First-principles data

* N8 Si3 Sn3 (Pm, no. 6): PBEsol+D3(BJ) (remark: doubtful) hole mass (harmonic mean over directions) 2.192 m_e
* Pb6 S2 Se3 Te1 (Cm, no. 8): DFT-r2SCAN volume 29.4 Å³ per atom
* BaCa2P2 (P-3m1): DFT-PBEsol (remark: doubtful: it relaxed to a cell whose proportions differ from the given one's by over 8%) bulk modulus 43 GPa
* Ge8 S3 Se5 (Pm, no. 6): r2SCAN+rVV10 lattice constant a 4.489 Å, lattice constant b 3.733 Å, lattice constant c 21.65 Å